DFT results

CrAu4 (I4/m), (110) surface, 4.6 Å film | PW91 | magnetic moment: 0.8 μB per atom
MoW2S6 (Cm, No. 8), two-dimensional crystal, 3 layers | HSE06@PBE (remark: doubtful) | electron affinity: 3.8 eV
Mg2CaAsN (C2/m, No. 12) | PBE | average electron effective mass: 0.17 mₑ
CoVSi (F-43m, No. 216), Sn incorporated on the Si sublattice (Sn_Si), 1 in 8 | PBE | lattice constant a: 5.468 Å | avg. dopant–NN distance (4 neighbors): 2.458 Å | change in cell volume per atom: 2.875 %